Computed values

compound	space group	case	theory	result
1T-niobium(IV) sulfide	P-3m1	at a pressure of 1 GPa	r2SCAN+D3(BJ)	volume 18.8 Å³ per atom
tetragonal Ti4FeAl5	P4/mmm	-	OFR2	volume 15.0 Å³ per atom
rhombohedral In3Se2	R-3m	-	HSE06	calculated band gap 0.00 eV
Sc3CoGa3Ge2	P-62m	-	r2SCAN	lattice constant a 6.630 Å; lattice constant c 3.937 Å; density 6.073 g/cm³; mean distance to the nearest neighbour 2.571 Å; shortest distance from Sc to its first shell of neighbours 2.637 Å; longest distance from Sc to its first shell of neighbours 3.138 Å
Sr4Te3	R-3m	-2.4% uniaxial strain along [1-100], other dimensions held	HSE06	calculated band gap 0.00 eV
φ-AgIn2	I4/mcm	+1% [110] uniaxial strain	vdW-DF3-opt1	density of states within about 0.2 eV of the Fermi level 0.406 states/eV per atom
monoclinic Sr2CrNbO6	C2/m	FM	mTASK	largest spin moment on one atom 2.978 μB
monoclinic AgBi2S3F	P21/m	-	PBEsol	mean electron mass 0.41 electron masses